Compound; Symmetry; Functional; Formation energy [eV/atom]
Sn5AgSb4; I4/mmm; PET-MAD-S 1.6 (machine-learned potential); 0.10